Calculated properties

DFT-r2SCAN gives Bi4P4Te3S [Pm] a density of states within about 0.4 eV of the Fermi level of 0.145 states/eV per atom. mTASK predicts that a Ga-for-Si substitution (Ga_{Si}) in ZrNi2Si2 [I4/mmm, No. 139] (25% Ga doping) has a density of states within about 0.4 eV of the Fermi level of 0.590 states/eV per atom. LAK predicts that Mg7Zn [P3m1] has a density of states within about 0.4 eV of the Fermi level of 0.306 states/eV per atom. DFT-PBEsol predicts that a Zn-for-Ga substitution (Zn_{Ga}) in TlGaF6 [R-3, No. 148] (1 out of 4) has a net spin moment of the cell of 1 μB and a largest spin moment on one atom of 0.220 μB.